DFT results

crystal & symmetry & case & theory & computed E_gap [eV] & experiment \\
\hline
chalcopyrite CuInSe₂ & No. 122 & - & HLE17 & 0.46 & band gap 1.0 eV (chalcopyrite, 298 K) \\
27R-SiC & - & (0001) in-plane biaxial strain of -0.8% & GFN1-xTB (tight binding) & 2.29 & unstrained SiC (6H, P63mc): band gap 3.03 eV (300 K) \\
zincblende ZnS & - & (110) in-plane biaxial strain of -1% & GW (G0W0@HSE06) & 3.91 & unstrained ZnS (β, F-43m): band gap 3.6 eV (0 K) \\
K₂NaSb & No. 216 & - & r2SCAN meta-GGA & 1.34 & - \\
NiAs-type MgS & No. 194 & - & DD-PBE0 & 4.85 & - \\
Y₂Sc₂CAs₂ & No. 139 & - & HSE06 hybrid DFT & 0.00 & - \\
Be4SO3 & Cm & - & HSE06 hybrid DFT & 3.87 & - \\
CdAt₂ & No. 137 & - & HSE06+D3 & 2.14 & - \\
Ba₄Zn₂SbAsBi₂ & No. 8 & - & AM05 & 0.15 & - \\
Mg₄NiRh & No. 65 & (010) in-plane biaxial strain of -1% & r2SCAN meta-GGA & 0.00 & - \\
Mo₂Ag₂Cu & No. 107 & +0.8% uniaxial deformation along [001] & HISS & 0.00 & - \\
RhZnAl₄ & No. 141 & - & HSE06 hybrid DFT & 0.00 & - \\
Y2MnFe3Al4C2 & Fmmm & - & PBEsol+SOC & 0.00 & - \\
Y₂ZnIn & No. 139 & - & HSE06 hybrid DFT & 0.00 & - \\
Ti4Ta4SiGe3 & Amm2 & - & optB88-vdW & 0.00 & - \\
Nb₂CN & No. 38 & - & GGA-PBEsol & 0.00 & - \\
InGa₄N₃As₂ & No. 160 & - & vdW-DF2 & 0.00 & - \\
InAl₂P₃ & No. 119 & - & PBEsol+D3 & 1.45 & - \\
In₃Al₂P₃Sb₂ & No. 160 & [112̄0], [0001] shear strain component = +0.75% & HSE06 hybrid DFT & 0.23 & - \\
RaS₂ & No. 15 & (001) in-plane biaxial strain of -1.6% & GGA-PBEsol & 1.48 & - \\
KBe₄As₃ & No. 123 & - & HSE06 hybrid DFT & 1.04 & - \\
AgGa3As2Se2 & P-4m2 & +2.4% biaxial strain in the (110) plane, other dimensions held & CAM-B3LYP & 2.95 & - \\
HgZn3SeTe3 & R3m & at 3 GPa & GW (G0W0@r2SCAN) & 0.82 & - \\
CuGaSSe & No. 24 & same cell size and shape as CuInSSe & HSE06 hybrid DFT & 1.22 & unstrained CuGaSSe (I-42d): optical gap 1.92 eV (temperature not clearly stated, probably 77 K, absorption) \\
Sr₂Sc₃InO₈ & No. 8 & (100) in-plane biaxial strain of +0.75% & GGA-PBEsol & 3.02 & - \\
RbNa₂Bi & No. 225 & - & CAM-B3LYP & 2.51 & - \\
ZrAs₂O₆F₂ & No. 164 & - & evGW@r2SCAN & 7.95 & - \\
ZrTiPt & No. 74 & - & OFR2 & 0.00 & - \\
V₆CN₅ & No. 164 & - & vdW-DF-cx & 0.00 & - \\
Cu₂SiSe₃ & No. 44 & same cell size and shape as Cu₂SiS₃ & HSE06 hybrid DFT & 0.64 & - \\
Ca2HgP2 & I4/mmm & - & r2SCAN0 & 1.39 & - \\
W₃Ti & No. 225 & same cell size and shape as W₃Mo & HSE06 hybrid DFT & 0.00 & - \\